Calculated properties

Experimentally, SrCO3 (strontianite, Pnma) has a bulk modulus of 58 GPa (isothermal, pressure derivative assumed 4, DAC compression). Within PBEsol, SrCO₃ (strontium carbonate) (space group P2₁/m) is found to have an incompressibility of 62 GPa.

Within HSE06, Ge5Sb3 (space group Pm-3m) is found to have an incompressibility of 69 GPa.

Within PBEsol, HfTa3 (space group P4/mmm) is found to have an incompressibility of 176 GPa.

V₂Ti₂N (space group P4/mmm) was studied in PET-OMAD-S (machine-learned potential), where its incompressibility equals 189 GPa.

PtLaGe₃ (space group I4mm) was studied in PBEsol, where its incompressibility equals 107 GPa.

Within PET-OMat-S+D3(BJ) (machine-learned potential), Rb4SSe (space group P4/mmm) is found to have an incompressibility of 16 GPa.

Within MACE-MPA-0 (machine-learned potential), Ir₂VTiSc (space group I4̄m2) (remark: doubtful: it relaxed to a cell whose proportions differ from the given one's by over 8%) is found to have an incompressibility of 145 GPa.

Within PBEsol, ZnAu₃ (space group R3̄m) is found to have an incompressibility of 155 GPa.

Within PBEsol, Sn₃PtRu₂Mg₃ (space group P6̄2m) is found to have an incompressibility of 118 GPa.

In₂BaP₂ (space group C2/m) was studied in PBEsol, where its incompressibility equals 53 GPa.

Ga₄YLaCa₂Si₃Ge (space group Cm) was studied in MACE-MPA-0 (machine-learned potential), where its incompressibility equals 59 GPa.

Within r²SCAN, Ti3Ir2NiGa2Si (space group Amm2) is found to have an incompressibility of 194 GPa.

Y3Sc2Sb3 (space group P63/mcm) was studied in PET-MAD-S 1.6 (machine-learned potential), where its incompressibility equals 66 GPa.

Within PET-OMat-S (machine-learned potential), Be4Sn4P6BiSb (space group P1) is found to have an incompressibility of 61 GPa.

Within PET-OMat-S (machine-learned potential), La2Pd2Si3Ge (space group Amm2) is found to have an incompressibility of 97 GPa.

AlRhIrCa₂ (space group Imm2) was studied in PBEsol, where its incompressibility equals 92 GPa.